Calculated properties

We ran r2SCAN+rVV10 on Cl at an interstitial site in Bi$_3$Sc$_4$Te (Cmmm) (remark: sensitive to the k-mesh) and found that its binding energy of one added Cl atom is -0.30 eV.
We ran r2SCAN on Cl at an interstitial site in CGaTi$_6$ (R$\bar{3}$) and found that its binding energy of one added Cl atom is -0.08 eV, its volume that one added Cl atom takes up is 19.2 Å³ and its change of the cell's net moment with one Cl atom added is -4.65 μB.
We ran r2SCAN on interstitial Cl in CoGaSn (F-43m) (remark: with the framework broken) and found that its binding energy of one added Cl atom is -2.22 eV.
When Cl at an interstitial site in Hf$_3$MgN$_4$ (Pm$\bar{3}$m) is calculated with r2SCAN (remark: with the framework broken), the binding energy of one added Cl atom is -6.83 eV.
When Cl at an interstitial site in Pt$_2$Te (P6$_3$/mmc) is calculated with r2SCAN (remark: sensitive to the k-mesh, with the framework broken), the binding energy of one added Cl atom is -0.97 eV.
When Cl at an interstitial site in Cu$_4$Ge$_6$Zr$_3$ (I4/mmm) is calculated with r2SCAN (remark: with the framework broken), the binding energy of one added Cl atom is -2.71 eV.
When Cl at an interstitial site in ilmenite-type LiNbO$_3$ (R$\bar{3}$) is calculated with r2SCAN, the binding energy of one added Cl atom is -3.29 eV, the volume that one added Cl atom takes up is 32.8 Å³ and the change of the cell's net moment with one Cl atom added is 1 μB.
We ran r2SCAN on Cl at an interstitial site in C$_3$NSc$_8$ (R$\bar{3}$m) and found that its binding energy of one added Cl atom is 3.46 eV, its volume that one added Cl atom takes up is 10.9 Å³ and its change of the cell's net moment with one Cl atom added is 0.00 μB.
When Cl at an interstitial site in B$_3$Co$_{10}$Mn (Fm$\bar{3}$m) is calculated with r2SCAN, the binding energy of one added Cl atom is -1.97 eV, the volume that one added Cl atom takes up is 10.6 Å³ and the change of the cell's net moment with one Cl atom added is -0.80 μB.
We ran r2SCAN on Cl at an interstitial site in Pd$_3$Te$_4$ (C2/m) and found that its binding energy of one added Cl atom is -1.01 eV, its volume that one added Cl atom takes up is 31.8 Å³ and its change of the cell's net moment with one Cl atom added is 0.00 μB.
When Cl at an interstitial site in GeHf$_3$N (Cmcm) is calculated with r2SCAN (remark: with one N atom pushed out of its site, with the framework broken), the binding energy of one added Cl atom is -3.07 eV.
We ran r2SCAN on interstitial Cl in Nb2RuB2 (P4/mnc) and found that its binding energy of one added Cl atom is -5.75 eV, its volume that one added Cl atom takes up is 17.2 Å³ and its change of the cell's net moment with one Cl atom added is 0.00 μB.
When Cl at an interstitial site in monoclinic Ga$_2$Se$_3$ is calculated with r2SCAN, the binding energy of one added Cl atom is -1.43 eV and the change of the cell's net moment with one Cl atom added is 1 μB.
When interstitial Cl in AlGe (P-1) is calculated with r2SCAN, the binding energy of one added Cl atom is -0.14 eV, the volume that one added Cl atom takes up is 26.1 Å³ and the change of the cell's net moment with one Cl atom added is 0.00 μB.
When Cl at an interstitial site in Hf$_3$NZr (Cm) is calculated with r2SCAN, the binding energy of one added Cl atom is 1.09 eV, the volume that one added Cl atom takes up is 13.9 Å³ and the change of the cell's net moment with one Cl atom added is 0.00 μB.
We ran r2SCAN on Cl at an interstitial site in C$_2$HfTa$_2$ (Immm) and found that its binding energy of one added Cl atom is -0.47 eV, its volume that one added Cl atom takes up is 11.4 Å³ and its change of the cell's net moment with one Cl atom added is 0.00 μB.
When Cl at an interstitial site in CoFe$_2$Sn (F$\bar{4}$3m) is calculated with r2SCAN (remark: with the framework broken), the binding energy of one added Cl atom is -4.43 eV.